Computed values

CuZn₂GaSe₄ [R3m], neutral Zn vacancy (site 2 of 2), 32-atom cell | DFT (LDA) (remark: doubtful: the average over energy may be far from the value at the Fermi level itself, and can even change the other way) | density of states within about 0.4 eV of the Fermi level: 0.181 states/eV per atom
MgSc₄C₂S [P-6m2], neutral S-on-C antisite, 32-atom cell | DFT (r2SCAN) | density of states within about 0.4 eV of the Fermi level: 0.489 states/eV per atom
SrCuBi [P-6m2] | PBEsol+SOC | density of states within about 0.4 eV of the Fermi level: 0.302 states/eV per atom
TaSi₂C₃ [I-4m2] | WC | density of states within about 0.4 eV of the Fermi level: 0.373 states/eV per atom